First-principles data

formula & case & method & remark & Fermi-contact term A_iso for Si-29, atom of highest spin density, q = 0 [MHz] \\
\hline
three-coordinated Si dangling-bond site (all three neighbours O) near the interface of SiO2 on a Si(001) substrate, interface model 2 & in the amorphous SiO2, 2.6 Å away from interface 1 & HSE06 hybrid DFT & one site in one model; this method missed its lab check & -1140.9 \\